Computed values

[r²SCAN] La4FeSb2Se10 in Pbcm: atomisation energy per atom = 4.48 eV/atom
[BLYP] C15 LuRh2 in Fd-3m: magnetic moment = 0.00 μB/atom